At the HISS level, carbon at an interstitial site near the interface of nitrided SiO2 with the polar basal faces of 4H-SiC (0.6 Å into the amorphous SiO2 from interface 2, the C face, (000-1), of 4H-SiC against nitrided SiO2, bonded to 2 C at charge +2, bonded to 1 C + 3 Si at charge -2) (remark: one site in one model; shallow levels aren't counted; includes a wider rearrangement of the stack; its rebonding leaves an atom further out short of a bond; the defect moves or rebonds away from this site) shows a thermodynamically stable charge state with EF at the 4H-SiC valence band maximum of 1 e and a stable charge state at the CBM of 4H-SiC of 0.00 e.